DFT results

- HfTeSe4 (space group P2/m, monoclinic), isolated sheet, 3 layers: rVV10 mean electron effective mass 0.16 m_e
- hexagonal strontium nickelate: r2SCAN+rVV10 mean electron effective mass 1.33 m_e
- GaAlNSb (space group Cc, monoclinic): optB88-vdW mean electron effective mass 0.08 m_e
- BaSbSe2F (space group P2_1/c, monoclinic), isolated sheet, 1 layer: rVV10 mean electron effective mass 0.25 m_e
- In2Ga4Te3S3 (space group Cm, monoclinic): r2SCAN+D3(BJ)-ATM mean electron effective mass 0.32 m_e
- Al5As3Sb2 (space group Imm2): optPBE-vdW mean electron effective mass 0.35 m_e
- Al3GaS4F4 (space group P3m1, trigonal): rVV10 mean electron effective mass 0.34 m_e
- Cs3TlGa2O6 (space group C2/m, monoclinic): LDA mean electron effective mass 0.28 m_e
- BeHgZnTe3 (space group Imm2, orthorhombic): r²SCAN mean electron effective mass 0.11 m_e
- Cd3MgS4 (space group Cm, monoclinic): BLYP mean electron effective mass 0.17 m_e
- Rb2OsO4 (space group I-42m, tetragonal): r²SCAN mean electron effective mass 3.24 m_e
- SrPb2Te3 (space group C2/m, monoclinic): mBEEF (remark: doubtful) mean electron effective mass 0.16 m_e
- MgPb3SnS5 (space group R3m, rhombohedral): r²SCAN mean electron effective mass 0.28 m_e
- Au2BrI (space group P42cm), sheet, 2 layers: r2SCAN+D3(BJ) mean electron effective mass 1.09 m_e
- RbK2NbO4 (space group I-42m): HISS mean electron effective mass 0.60 m_e
- Mg2CuAs2O8 (space group P-1, triclinic): r2SCAN+D3(BJ)-ATM (remark: doubtful) mean electron effective mass 7.09 m_e
- RbKNaSb (space group F-43m, cubic): WC mean electron effective mass 0.09 m_e
- Th4PNAs2O2 (space group Pm): r²SCAN (remark: doubtful: this method may have relaxed the cell to another structure than the given one) mean electron effective mass 1.81 m_e
- Ag2Cr2SiS6 (space group C2/m, monoclinic): MS1 (remark: not the ground state) mean electron effective mass 0.54 m_e
- Ca6SeTe5 (space group C2/m): HSE (remark: doubtful) mean electron effective mass 0.35 m_e
- LiGeBiTe3 (space group P3m1, trigonal): LAK (remark: doubtful) mean electron effective mass 0.26 m_e
- K2O6IBr (space group R3m): r²SCAN mean electron effective mass 0.54 m_e
- Si2As2O (space group Cmc2_1, orthorhombic): LAK mean electron effective mass 0.45 m_e
- AsSb2P3 (space group Cm, monoclinic): r2SCAN-L (remark: doubtful) mean electron effective mass 0.25 m_e